According to AM05, Cu₃SeS (space group R3) (remark: doubtful: it includes the strain energy of another functional's geometry) has an energy of mixing from Cu3S2 and Cu3Se2 in the R32 structure of 4.276 meV/atom.